DFT-r2SCAN gives rhombohedral RbThS2 (space group R-3m) a density of 5.52 g/cm³, an energy above competing phases of 69 meV/atom, a cohesive energy of 5.06 eV/atom and a states at Fermi level of 0.75 per eV per atom.
HSEsol gives tetragonal Zn16PbGe15Sb32 (space group P-4) a density of 5.74 g/cm³ and an energy above competing phases of 22 meV/atom.
DFT-r2SCAN gives MnFe7Co3Al (space group Pmm2) a density of 7.61 g/cm³, an energy above competing phases of 25 meV/atom, a cohesive energy of 4.64 eV/atom and a states at Fermi level of 0.41 per eV per atom.
r2SCAN+rVV10 gives monoclinic ordered IrAs0.5P1.5 (space group P21) a density of 9.70 g/cm³ and a cohesive energy of 5.57 eV/atom.
r2SCAN+rVV10 predicts that ZrRh2SnSb2 (space group P-42m) has a density of 8.99 g/cm³, an energy above competing phases of 126 meV/atom, a cohesive energy of 5.13 eV/atom and a states at Fermi level of 0.39 per eV per atom.
DFT-r2SCAN gives tetragonal BeCN2 (space group I4122) a density of 1.43 g/cm³, an energy above competing phases of 425 meV/atom and a cohesive energy of 5.42 eV/atom.
DFT-r2SCAN gives tetragonal Pt2ZnGa (space group P4/mmm) a density of 15.12 g/cm³, an energy above competing phases of 59 meV/atom, a cohesive energy of 4.51 eV/atom and a states at Fermi level of 0.21 per eV per atom.
r2SCAN+rVV10 gives monoclinic Cd5I8 (space group P2/m) a density of 5.35 g/cm³, an energy above competing phases of 33 meV/atom and a cohesive energy of 2.03 eV/atom.
DFT-r2SCAN gives rhombohedral tricalcium phosphate (space group R-3) a density of 3.48 g/cm³, an energy above competing phases of 15 meV/atom and a cohesive energy of 5.87 eV/atom. In experiments on Ca3(PO4)2 (phase not stated), the density is 3.14 g/cm³ (amorphous powder) and the cohesive energy is 7278 kJ/mol (298 K, standard enthalpy of atomisation).
DFT-r2SCAN gives orthorhombic Fe2SiB2 (space group Cmmm) a density of 6.31 g/cm³, an energy above competing phases of 116 meV/atom, a cohesive energy of 5.40 eV/atom and a states at Fermi level of 0.26 per eV per atom.
DFT-r2SCAN gives orthorhombic NaSr3SiS3 (space group Pban) a density of 3.19 g/cm³, an energy above competing phases of 31 meV/atom and a cohesive energy of 4.33 eV/atom.
DFT-r2SCAN predicts that NaYS2 (space group R-3m) has a density of 3.23 g/cm³ and a cohesive energy of 4.92 eV/atom.
DFT-r2SCAN gives rhombohedral La2Rh3Si (space group R-3m) a density of 9.18 g/cm³, an energy above competing phases of 63 meV/atom, a cohesive energy of 5.72 eV/atom and a states at Fermi level of 0.46 per eV per atom.
DFT-r2SCAN predicts that tetragonal tricopper silicide (space group I4/mmm) has a density of 7.83 g/cm³, an energy above competing phases of 35 meV/atom, a cohesive energy of 4.13 eV/atom and a states at Fermi level of 0.23 per eV per atom.
r2SCAN+rVV10 gives monoclinic CdZnSnGeN4 (space group Pc) a density of 6.69 g/cm³ and a cohesive energy of 3.87 eV/atom.
r2SCAN+rVV10 predicts that monoclinic V3F14 (space group P21/c) has a density of 3.02 g/cm³, an energy above competing phases of 7 meV/atom and a cohesive energy of 4.60 eV/atom.